First-principles data

magnesium diffusion along the Σ5 (210)[001] symmetric tilt grain boundary in fcc iridium
functional: RPBE
remark: the same calculation in r2SCAN missed its lab check
energy of the substitutional Mg above the most stable state of Mg there: 0.00 eV
energy of the pair of substitutional Mg and a vacancy on Ir sites above the most stable state of Mg there: 0.70 eV
energy of the Mg interstitial or interstitialcy above the most stable state of Mg there: 1.59 eV